Calculated properties

Formula & Space group & Method & Result \\
\hline
InPO4 & No. 62 & DFT (r2SCAN) & mean Bader basin volume (In) 11.7 Å³; mean Bader basin volume (P) 2.8 Å³; mean Bader basin volume (O) 14.9 Å³ \\
Ca5AgSn4 & P4/mmm & DFT (r2SCAN) & mean Bader basin volume (Ca) 15.1 Å³; mean Bader basin volume (Ag) 33.3 Å³; mean Bader basin volume (Sn) 40.9 Å³ \\
Rb2ZrS3 & No. 63 & r²SCAN+rVV10 & mean Bader basin volume (Rb) 29.2 Å³; mean Bader basin volume (Zr) 13.8 Å³; mean Bader basin volume (S) 36.8 Å³ \\
Ti3Nb & Amm2 & DFT (r2SCAN) & mean Bader basin volume (Ti) 16.1 Å³; mean Bader basin volume (Nb) 21.9 Å³ \\
Y3Ag4In2 & No. 12 & DFT (r2SCAN) & mean Bader basin volume (Y) 17.1 Å³; mean Bader basin volume (Ag) 25.7 Å³; mean Bader basin volume (In) 26.8 Å³ \\
Ca5Ag2 & C2/c & DFT (r2SCAN) & mean Bader basin volume (Ca) 21.3 Å³; mean Bader basin volume (Ag) 63.3 Å³ \\
CsAg2NbBr8 & No. 2 & r²SCAN+rVV10 & mean Bader basin volume (Cs) 39.6 Å³; mean Bader basin volume (Ag) 22.0 Å³; mean Bader basin volume (Nb) 12.3 Å³; mean Bader basin volume (Br) 35.9 Å³ \\
LiYb2Cl5 & No. 15 & DFT (r2SCAN) & mean Bader basin volume (Li) 3.6 Å³; mean Bader basin volume (Yb) 16.2 Å³; mean Bader basin volume (Cl) 27.6 Å³ \\
ZnFe3(P2O7)2 & P21/c & r²SCAN+U & mean Bader basin volume (Zn) 10.2 Å³; mean Bader basin volume (Fe) 9.7 Å³; mean Bader basin volume (P) 2.8 Å³; mean Bader basin volume (O) 13.4 Å³ \\
La2Am & R-3m & DFT (r2SCAN) & mean Bader basin volume (La) 37.0 Å³; mean Bader basin volume (Am) 37.0 Å³ \\
NiRh4ZnAl2 & P4/mmm & DFT (r2SCAN) & mean Bader basin volume (Ni) 10.3 Å³; mean Bader basin volume (Rh) 18.3 Å³; mean Bader basin volume (Zn) 10.2 Å³; mean Bader basin volume (Al) 5.3 Å³ \\
Mn2VSe4 & No. 12 & DFT (r2SCAN) & mean Bader basin volume (Mn) 11.7 Å³; mean Bader basin volume (V) 11.0 Å³; mean Bader basin volume (Se) 27.2 Å³ \\
W2NiPt8 & No. 12 & DFT (r2SCAN) & mean Bader basin volume (W) 12.6 Å³; mean Bader basin volume (Ni) 10.5 Å³; mean Bader basin volume (Pt) 16.1 Å³ \\
LaNb7O19 & P321 & DFT (r2SCAN) & mean Bader basin volume (La) 18.9 Å³; mean Bader basin volume (Nb) 8.9 Å³; mean Bader basin volume (O) 13.3 Å³ \\
Sc2Mg2Pd3 & No. 166 & DFT (r2SCAN) & mean Bader basin volume (Sc) 11.4 Å³; mean Bader basin volume (Mg) 7.6 Å³; mean Bader basin volume (Pd) 31.0 Å³ \\
α-Zr5Si4 & - & DFT (r2SCAN) & mean Bader basin volume (Zr) 15.3 Å³; mean Bader basin volume (Si) 22.5 Å³ \\
Ba3Mn2MoO9 & No. 164 & r²SCAN+U & mean Bader basin volume (Ba) 20.7 Å³; mean Bader basin volume (Mn) 8.0 Å³; mean Bader basin volume (Mo) 8.3 Å³; mean Bader basin volume (O) 12.3 Å³ \\
VRhIr & No. 63 & DFT (r2SCAN) & mean Bader basin volume (V) 9.0 Å³; mean Bader basin volume (Rh) 14.7 Å³; mean Bader basin volume (Ir) 17.1 Å³ \\
Cu4HfTe4 & I-42m & r²SCAN+rVV10 & mean Bader basin volume (Cu) 16.5 Å³; mean Bader basin volume (Hf) 15.1 Å³; mean Bader basin volume (Te) 34.1 Å³ \\
YPd2P2 & No. 129 & DFT (r2SCAN) & mean Bader basin volume (Y) 15.4 Å³; mean Bader basin volume (Pd) 17.5 Å³; mean Bader basin volume (P) 17.2 Å³ \\
KTlSiF6 & P312 & DFT (r2SCAN) & mean Bader basin volume (K) 19.7 Å³; mean Bader basin volume (Tl) 33.8 Å³; mean Bader basin volume (Si) 2.3 Å³; mean Bader basin volume (F) 15.9 Å³ \\
Zr2NbIn & No. 123 & DFT (r2SCAN) & mean Bader basin volume (Zr) 17.6 Å³; mean Bader basin volume (Nb) 23.3 Å³; mean Bader basin volume (In) 25.8 Å³ \\
K5NaCl6 & No. 12 & r²SCAN+rVV10 & mean Bader basin volume (K) 20.9 Å³; mean Bader basin volume (Na) 10.1 Å³; mean Bader basin volume (Cl) 38.5 Å³ \\
Cs3In2Bi3 & No. 63 & r²SCAN+rVV10 & mean Bader basin volume (Cs) 40.6 Å³; mean Bader basin volume (In) 30.5 Å³; mean Bader basin volume (Bi) 48.4 Å³ \\
CoAl6Ge2 & P-62m & DFT (r2SCAN) & mean Bader basin volume (Co) 30.9 Å³; mean Bader basin volume (Al) 9.0 Å³; mean Bader basin volume (Ge) 28.3 Å³ \\
PbZrBr6 & No. 12 & r²SCAN+rVV10 & mean Bader basin volume (Pb) 25.1 Å³; mean Bader basin volume (Zr) 12.8 Å³; mean Bader basin volume (Br) 37.8 Å³ \\
Ni5Cu6Zn & No. 65 & DFT (r2SCAN) & mean Bader basin volume (Ni) 11.2 Å³; mean Bader basin volume (Cu) 11.0 Å³; mean Bader basin volume (Zn) 10.9 Å³ \\
YCuSc4S8 & No. 160 & DFT (r2SCAN) & mean Bader basin volume (Y) 14.0 Å³; mean Bader basin volume (Cu) 15.4 Å³; mean Bader basin volume (Sc) 10.6 Å³; mean Bader basin volume (S) 29.2 Å³ \\
antiperovskite Nd3PbN & - & r²SCAN+rVV10 & mean Bader basin volume (Nd) 22.4 Å³; mean Bader basin volume (Pb) 43.0 Å³; mean Bader basin volume (N) 14.8 Å³ \\
Cs3ZnF5 & I4/mcm & DFT (r2SCAN) & mean Bader basin volume (Cs) 34.2 Å³; mean Bader basin volume (Zn) 11.2 Å³; mean Bader basin volume (F) 17.2 Å³ \\
Nb2VSi2 & No. 127 & DFT (r2SCAN) & mean Bader basin volume (Nb) 14.9 Å³; mean Bader basin volume (V) 12.2 Å³; mean Bader basin volume (Si) 16.6 Å³ \\
YFe2Co9 & P4/mbm & DFT (r2SCAN) & mean Bader basin volume (Y) 13.9 Å³; mean Bader basin volume (Fe) 12.2 Å³; mean Bader basin volume (Co) 12.3 Å³ \\